Relaxed structures from a DFT study of interstitial H at the P core of the Lomer edge dislocation in InP (F-43m)

They can include metastable forms and reference structures, such as a clean host or a free molecule. Learned potentials proposed many of the starting structures, and made any amorphous part.

The defect in the dipole's cell (HIn280P280, charge +1), relaxed in r2SCAN:
561
Lattice="20.6708 -20.9767 -2.0937 20.6722 20.9767 2.0832 0 0 16.707" pbc="T T T"
In 20.751 -18.757 0.005
P 22.894 -17.252 -0.004
P 18.839 -17.124 0.029
In 21.277 -12.754 -0.001
In 25.401 -12.804 -0.005
In 17.21 -12.638 0
In 13.131 -12.44 -0.005
P 27.557 -11.352 -0.007
P 23.36 -11.252 -0.005
P 19.286 -11.199 -0.004
P 11.02 -11.095 -0.004
P 15.233 -11.095 -0.004
In 8.948 -6.916 -0.002
In 13.09 -6.914 -0.004
In 17.185 -6.831 -0.004
In 21.194 -6.741 -0.006
In 25.344 -6.74 -0.007
In 29.551 -6.68 -0.008
In 33.783 -6.674 -0.009
P 11.018 -5.535 -0.003
P 6.93 -5.434 -0.002
P 15.108 -5.434 -0.004
P 19.122 -5.227 -0.005
P 23.23 -5.226 -0.006
P 27.402 -5.18 -0.007
P 35.957 -5.197 -0.009
P 31.661 -5.089 -0.008
In 9.659 -1.229 -0.003
In 12.395 -1.229 -0.003
In 33.679 -1.019 -0.009
In 5.748 -0.852 -0.001
In 1.621 -0.764 0
In 16.317 -0.848 -0.005
In 20.468 -0.768 -0.005
In 38.837 -0.795 -0.01
In 24.669 -0.737 -0.006
In 28.929 -0.654 -0.007
P 20.239 -20.204 2.082
In 23.141 -15.779 2.088
In 19.049 -15.686 2.125
P 25.293 -14.31 2.084
P 21.15 -14.217 2.097
P 17.12 -14.076 2.087
In 19.295 -9.751 2.085
In 23.363 -9.754 2.085
In 27.539 -9.808 2.083
In 11.02 -9.689 2.085
In 15.215 -9.689 2.085
P 8.919 -8.324 2.086
P 13.118 -8.322 2.084
P 17.27 -8.253 2.085
P 25.452 -8.255 2.083
P 21.313 -8.218 2.083
P 29.612 -8.22 2.085
In 11.019 -4.127 2.086
In 7.063 -4.019 2.087
In 14.977 -4.018 2.085
In 18.891 -3.765 2.083
In 23.002 -3.741 2.082
In 27.231 -3.672 2.082
In 36.131 -3.689 2.065
In 31.581 -3.602 2.121
P 9.069 -2.576 2.085
P 12.97 -2.579 2.086
P 5.255 -2.28 2.086
P 16.785 -2.28 2.084
P 20.874 -2.221 2.083
P 25.032 -2.207 2.082
P 38.331 -2.206 2.08
P 29.333 -2.121 2.085
In 8.519 2.005 2.088
In 13.542 2.004 2.085
In 4.24 2.182 2.091
In 17.832 2.179 2.083
In 22.009 2.212 2.083
In 26.099 2.252 2.085
In 33.486 2.732 2.113
In 29.912 2.77 2.094
P 11.029 3.207 2.086
P 6.478 3.613 2.088
P 15.587 3.609 2.085
P 19.854 3.715 2.084
P 23.985 3.765 2.083
P 27.805 4.074 2.082
P 35.575 4.076 2.082
P 31.717 4.453 2.071
In 8.947 8.005 2.087
In 13.102 8.004 2.085
In 17.322 8.169 2.084
In 21.454 8.201 2.083
In 25.507 8.331 2.082
In 29.585 8.529 2.08
P 11.024 9.603 2.086
P 15.162 9.625 2.085
P 19.368 9.713 2.084
P 23.431 9.775 2.082
P 27.484 9.876 2.081
In 25.527 14.144 2.082
In 17.366 14.229 2.084
In 21.516 14.235 2.083
P 23.588 15.749 2.083
P 19.475 15.753 2.083
P 33.931 -2.222 2.171
In 37.415 2.406 2.213
In 20.711 -18.758 4.174
P 22.866 -17.259 4.171
P 18.738 -17.201 4.173
In 21.277 -12.751 4.186
In 25.399 -12.804 4.173
In 17.205 -12.636 4.174
In 13.127 -12.44 4.176
P 27.556 -11.352 4.173
P 19.284 -11.198 4.174
P 23.36 -11.249 4.176
P 11.018 -11.094 4.174
P 15.228 -11.094 4.173
In 8.949 -6.917 4.174
In 13.089 -6.915 4.173
In 17.185 -6.83 4.172
In 21.194 -6.739 4.172
In 25.348 -6.736 4.17
In 29.553 -6.682 4.182
In 33.802 -6.666 4.17
P 11.018 -5.535 4.174
P 6.93 -5.435 4.175
P 15.108 -5.434 4.174
P 19.122 -5.227 4.171
P 23.232 -5.225 4.171
P 27.407 -5.178 4.171
P 35.966 -5.174 4.169
P 31.666 -5.104 4.206
In 9.653 -1.227 4.174
In 12.391 -1.227 4.174
In 1.578 -0.768 4.176
In 5.73 -0.85 4.175
In 16.317 -0.848 4.173
In 20.47 -0.768 4.172
In 24.674 -0.736 4.172
In 38.714 -0.727 4.169
In 28.946 -0.649 4.176
In 34.404 -0.626 4.186
P 7.937 0.617 4.174
P 14.108 0.615 4.173
P 3.759 0.737 4.175
P 18.288 0.735 4.172
P 22.48 0.767 4.171
P 26.692 0.827 4.172
P 36.703 0.845 4.16
P 30.566 1.372 4.173
P 32.797 1.379 4.19
In 11.027 4.8 4.175
In 6.663 5.103 4.177
In 15.393 5.099 4.173
In 19.591 5.189 4.172
In 23.711 5.233 4.171
In 27.692 5.51 4.172
In 35.686 5.522 4.174
In 31.698 5.82 4.161
P 8.927 6.442 4.176
P 13.127 6.441 4.174
P 17.436 6.663 4.173
P 21.603 6.725 4.171
P 25.594 6.897 4.17
P 29.593 7.128 4.164
P 33.794 7.143 4.168
In 11.016 11.158 4.176
In 15.168 11.171 4.173
In 19.354 11.213 4.173
In 23.419 11.222 4.17
In 27.497 11.282 4.169
P 17.262 12.718 4.175
P 25.442 12.721 4.17
P 13.089 12.762 4.176
P 21.399 12.758 4.171
In 19.704 17.232 4.176
In 23.82 17.21 4.172
P 21.835 18.76 4.167
P 20.235 -20.207 6.26
In 23.127 -15.783 6.259
In 19.009 -15.734 6.26
P 25.282 -14.315 6.258
P 21.118 -14.244 6.26
P 17.121 -14.075 6.261
In 27.542 -9.807 6.262
In 11.017 -9.688 6.262
In 15.214 -9.687 6.261
In 19.292 -9.749 6.261
In 23.368 -9.746 6.259
P 8.918 -8.323 6.263
P 13.117 -8.321 6.262
P 17.269 -8.251 6.261
P 25.457 -8.25 6.259
P 21.312 -8.217 6.26
P 29.616 -8.221 6.269
In 11.02 -4.127 6.262
In 7.065 -4.018 6.263
In 14.978 -4.017 6.262
In 18.893 -3.765 6.26
In 23.009 -3.74 6.259
In 27.251 -3.665 6.259
In 36.135 -3.661 6.258
In 31.679 -3.509 6.263
P 9.07 -2.577 6.262
P 12.97 -2.578 6.262
P 5.256 -2.28 6.264
P 16.786 -2.28 6.261
P 20.878 -2.221 6.26
P 25.042 -2.207 6.259
P 38.345 -2.202 6.253
P 29.356 -2.117 6.26
P 34.027 -2.119 6.256
In 8.508 2.004 6.263
In 13.54 2.004 6.261
In 4.218 2.18 6.265
In 17.831 2.178 6.26
In 22.008 2.212 6.26
In 26.096 2.252 6.261
In 37.291 2.261 6.265
In 29.912 2.761 6.263
In 33.471 2.773 6.275
P 11.024 3.205 6.262
P 6.463 3.609 6.263
P 15.585 3.608 6.261
P 19.853 3.715 6.26
P 23.982 3.766 6.26
P 27.805 4.071 6.258
P 35.58 4.077 6.257
P 31.688 4.474 6.257
In 8.946 8.005 6.265
In 13.102 8.004 6.263
In 17.321 8.169 6.261
In 21.453 8.201 6.26
In 25.505 8.332 6.259
In 29.585 8.526 6.253
P 11.024 9.602 6.265
P 15.162 9.626 6.262
P 19.368 9.713 6.261
P 23.43 9.775 6.259
P 27.484 9.875 6.256
In 25.528 14.142 6.259
In 17.361 14.238 6.261
In 21.518 14.234 6.26
P 23.59 15.748 6.26
P 19.478 15.752 6.263
In 20.711 -18.758 8.346
P 22.866 -17.259 8.347
P 18.738 -17.201 8.347
In 21.277 -12.751 8.334
In 25.397 -12.807 8.345
In 17.205 -12.636 8.348
In 13.127 -12.441 8.348
P 27.555 -11.357 8.345
P 23.36 -11.25 8.342
P 19.284 -11.199 8.348
P 15.228 -11.094 8.349
In 17.186 -6.83 8.35
In 21.197 -6.739 8.348
In 25.354 -6.734 8.347
In 29.576 -6.655 8.346
In 33.806 -6.653 8.345
P 19.124 -5.227 8.348
P 23.236 -5.225 8.348
P 27.414 -5.175 8.347
P 35.974 -5.174 8.345
P 31.693 -5.062 8.345
In 16.317 -0.848 8.349
In 20.471 -0.768 8.348
In 24.678 -0.736 8.347
In 38.712 -0.732 8.344
In 28.955 -0.646 8.346
In 34.426 -0.645 8.345
P 14.108 0.615 8.35
P 18.289 0.735 8.348
P 22.481 0.766 8.348
P 26.695 0.827 8.347
P 36.694 0.829 8.344
P 30.575 1.373 8.345
P 32.808 1.372 8.345
In 15.392 5.099 8.35
In 19.59 5.189 8.348
In 23.709 5.233 8.348
In 27.692 5.509 8.346
In 35.695 5.518 8.345
In 31.689 5.834 8.345
P 17.435 6.662 8.349
P 21.602 6.726 8.348
P 25.593 6.896 8.347
P 29.584 7.137 8.346
P 33.797 7.137 8.345
In 19.354 11.216 8.349
In 23.419 11.222 8.347
In 27.499 11.278 8.347
P 17.263 12.722 8.35
P 25.445 12.719 8.347
P 21.4 12.758 8.349
In 19.708 17.24 8.35
In 23.823 17.211 8.348
P 21.839 18.758 8.348
P 11.018 -11.094 8.351
In 8.949 -6.917 8.352
In 13.09 -6.915 8.35
P 11.019 -5.535 8.351
P 6.931 -5.435 8.351
P 15.109 -5.434 8.35
In 9.653 -1.227 8.35
In 12.391 -1.227 8.351
In 1.575 -0.765 8.353
In 5.729 -0.848 8.352
P 7.936 0.616 8.351
P 3.757 0.736 8.353
In 11.024 4.799 8.351
In 6.656 5.1 8.352
P 8.922 6.439 8.351
P 13.125 6.439 8.35
In 11.023 11.162 8.352
In 15.17 11.174 8.351
P 13.095 12.766 8.354
P 20.239 -20.204 10.438
In 23.141 -15.781 10.431
In 19.049 -15.686 10.395
P 25.292 -14.311 10.434
P 21.15 -14.217 10.422
P 17.12 -14.077 10.435
In 19.296 -9.751 10.436
In 23.365 -9.753 10.433
In 27.541 -9.808 10.43
In 11.02 -9.689 10.439
In 15.216 -9.689 10.438
P 8.92 -8.324 10.44
P 13.119 -8.322 10.439
P 17.271 -8.253 10.437
P 25.454 -8.254 10.433
P 21.314 -8.218 10.436
P 29.615 -8.222 10.423
In 11.02 -4.127 10.439
In 7.065 -4.018 10.439
In 14.978 -4.017 10.439
In 18.893 -3.765 10.437
In 23.009 -3.74 10.436
In 27.251 -3.665 10.434
In 36.135 -3.661 10.431
In 31.678 -3.509 10.428
P 9.07 -2.576 10.439
P 12.97 -2.577 10.439
P 5.256 -2.28 10.441
P 16.787 -2.28 10.437
P 20.878 -2.221 10.437
P 25.042 -2.208 10.435
P 38.345 -2.202 10.435
P 29.356 -2.117 10.433
P 34.027 -2.119 10.433
In 8.508 2.004 10.44
In 13.54 2.004 10.438
In 4.218 2.18 10.441
In 17.831 2.178 10.437
In 22.008 2.212 10.435
In 26.097 2.252 10.434
In 37.291 2.261 10.423
In 29.912 2.761 10.428
In 33.471 2.772 10.415
P 11.024 3.205 10.439
P 6.463 3.609 10.44
P 15.585 3.608 10.438
P 19.853 3.715 10.437
P 23.982 3.766 10.436
P 27.805 4.071 10.434
P 35.58 4.076 10.432
P 31.688 4.474 10.434
In 8.947 8.004 10.438
In 13.103 8.004 10.438
In 17.322 8.169 10.438
In 21.453 8.202 10.436
In 25.505 8.332 10.435
In 29.585 8.526 10.439
P 11.025 9.601 10.439
P 15.163 9.625 10.438
P 19.367 9.714 10.437
P 23.43 9.775 10.435
P 27.484 9.875 10.437
In 25.529 14.142 10.435
In 17.364 14.24 10.438
In 21.517 14.237 10.437
P 23.591 15.748 10.436
P 19.48 15.755 10.437
In 20.751 -18.757 12.515
P 22.893 -17.252 12.523
P 18.838 -17.124 12.491
In 21.277 -12.754 12.52
In 25.401 -12.804 12.522
In 17.21 -12.638 12.522
In 13.132 -12.44 12.528
P 27.558 -11.352 12.52
P 23.361 -11.252 12.522
P 19.287 -11.199 12.525
P 11.021 -11.095 12.529
P 15.233 -11.095 12.526
In 8.949 -6.917 12.528
In 13.09 -6.915 12.527
In 17.186 -6.831 12.526
In 21.195 -6.741 12.524
In 25.347 -6.738 12.522
In 29.552 -6.683 12.509
In 33.802 -6.666 12.52
P 11.019 -5.535 12.527
P 6.931 -5.435 12.527
P 15.109 -5.435 12.526
P 19.123 -5.227 12.525
P 23.232 -5.226 12.524
P 27.406 -5.179 12.521
P 35.966 -5.174 12.52
P 31.666 -5.105 12.485
In 9.653 -1.227 12.527
In 12.391 -1.227 12.528
In 1.578 -0.768 12.531
In 5.73 -0.849 12.529
In 16.317 -0.848 12.526
In 20.47 -0.768 12.525
In 24.674 -0.736 12.522
In 38.714 -0.727 12.519
In 28.946 -0.649 12.516
In 34.404 -0.626 12.503
P 7.937 0.617 12.529
P 14.108 0.615 12.526
P 3.759 0.737 12.531
P 18.288 0.735 12.525
P 22.48 0.767 12.524
P 26.692 0.827 12.522
P 36.703 0.844 12.527
P 30.566 1.372 12.518
P 32.797 1.379 12.501
In 11.027 4.8 12.526
In 6.664 5.102 12.526
In 15.393 5.099 12.526
In 19.592 5.189 12.525
In 23.711 5.233 12.524
In 27.692 5.511 12.52
In 35.686 5.522 12.516
In 31.699 5.82 12.53
P 8.928 6.441 12.527
P 13.127 6.44 12.527
P 17.436 6.662 12.526
P 21.603 6.725 12.524
P 25.594 6.897 12.523
P 29.593 7.128 12.528
P 33.794 7.143 12.522
In 11.022 11.161 12.525
In 15.17 11.174 12.525
In 19.354 11.216 12.526
In 23.419 11.222 12.524
In 27.498 11.282 12.524
P 17.263 12.721 12.526
P 25.443 12.721 12.524
P 13.095 12.766 12.523
P 21.401 12.758 12.524
In 19.708 17.24 12.525
In 23.823 17.211 12.524
P 21.839 18.758 12.525
P 33.931 -2.222 14.518
In 37.414 2.405 14.475
P 20.295 -20.196 14.614
In 23.145 -15.779 14.613
In 19.041 -15.693 14.613
P 25.295 -14.309 14.612
P 21.147 -14.224 14.613
P 17.124 -14.074 14.614
In 19.295 -9.752 14.614
In 23.364 -9.754 14.612
In 27.54 -9.808 14.61
In 11.02 -9.687 14.616
In 15.217 -9.689 14.615
P 8.919 -8.323 14.617
P 13.12 -8.322 14.615
P 17.271 -8.253 14.614
P 25.452 -8.255 14.611
P 21.313 -8.219 14.613
P 29.613 -8.22 14.607
In 11.019 -4.127 14.615
In 7.063 -4.018 14.615
In 14.978 -4.018 14.615
In 18.891 -3.765 14.613
In 23.002 -3.742 14.612
In 27.23 -3.673 14.61
In 36.132 -3.69 14.625
In 31.581 -3.602 14.57
P 9.069 -2.576 14.616
P 12.971 -2.579 14.615
P 5.255 -2.28 14.618
P 16.785 -2.28 14.614
P 20.874 -2.221 14.613
P 25.032 -2.207 14.612
P 38.331 -2.206 14.607
P 29.332 -2.121 14.607
In 8.519 2.005 14.616
In 13.542 2.004 14.615
In 4.24 2.182 14.615
In 17.832 2.179 14.613
In 22.009 2.212 14.612
In 26.099 2.252 14.609
In 33.486 2.731 14.578
In 29.912 2.77 14.597
P 11.029 3.206 14.615
P 6.477 3.613 14.616
P 15.587 3.609 14.615
P 19.854 3.715 14.613
P 23.985 3.765 14.613
P 27.805 4.075 14.61
P 35.575 4.075 14.608
P 31.717 4.453 14.62
In 8.947 8.005 14.615
In 13.103 8.004 14.615
In 17.322 8.169 14.614
In 21.454 8.201 14.613
In 25.506 8.332 14.612
In 29.585 8.529 14.612
P 11.025 9.602 14.614
P 15.163 9.626 14.614
P 19.369 9.713 14.614
P 23.431 9.775 14.612
P 27.484 9.876 14.613
In 25.528 14.143 14.612
In 17.361 14.238 14.614
In 21.517 14.234 14.613
P 23.589 15.749 14.612
P 19.478 15.752 14.611
P 7.949 0.619 16.705
P 14.109 0.615 16.703
H 35.867 0.619 16.697
P 3.788 0.742 16.707
P 18.288 0.735 16.702
P 22.478 0.768 16.701
P 26.687 0.827 16.701
P 37.198 1.137 16.697
P 30.538 1.384 16.699
P 32.772 1.359 16.699
In 11.028 4.8 16.704
In 6.666 5.103 16.705
In 15.394 5.099 16.703
In 19.593 5.189 16.702
In 23.712 5.232 16.701
In 27.694 5.51 16.7
In 35.7 5.516 16.698
In 31.701 5.828 16.699
P 8.929 6.443 16.704
P 13.128 6.441 16.704
P 17.437 6.662 16.703
P 21.605 6.725 16.702
P 25.596 6.896 16.7
P 29.594 7.13 16.7
P 33.804 7.137 16.698
In 11.016 11.158 16.702
In 15.168 11.171 16.703
In 19.354 11.213 16.702
In 23.419 11.222 16.701
In 27.497 11.283 16.7
P 17.262 12.718 16.701
P 25.443 12.722 16.7
P 13.089 12.762 16.701
P 21.399 12.758 16.702
In 19.704 17.232 16.698
In 23.819 17.211 16.701
P 21.835 18.76 16.706
